Calculated properties

[DFT-r2SCAN] HfSe2 (Pa-3, cubic) (remark: doubtful: it includes the strain energy of another functional's geometry): energy relative to the octahedral (1T) structure = 311.6 meV/atom
[PET-OMAD-S+D3(BJ) (machine-learned potential)] Mg4H2O5 (P-3m1, trigonal), +0.5% uniaxial strain along [1-100]: energy relative to the unstrained cell = 0.171 meV/atom, uniaxial stress, positive in tension = 1.303 GPa
[revTPSS] CaCu5-type LaNi5 (P6/mmm) (remark: doubtful: it includes the strain energy of another functional's geometry): energy of formation = -0.23 eV per atom [experiment: formation enthalpy -157.8 kJ/mol (298 K, direct reaction calorimetry)]
[DFT-r2SCAN] Sr2AlNbO6 (P4/mmm), +0.75% uniaxial strain along [100]: energy relative to the unstrained cell = 0.584 meV/atom, uniaxial stress, positive in tension = 2.264 GPa